{"formula": "TiSnF6", "sg": "#15", "case": "electron transport", "xc": "HSE06 + SOC", "remark": "The electrons are so heavy that they may hop rather than move in bands, which the calculation assumes", "Seebeck coefficient at 600 K (doping 1e+18 per cm³) [μV/K]": -854, "Seebeck coefficient at 600 K (doping 1e+19 per cm³) [μV/K]": -656, "Seebeck coefficient at 600 K (doping 1e+20 per cm³) [μV/K]": -458, "Seebeck coefficient at 600 K (doping 1e+21 per cm³) [μV/K]": -262}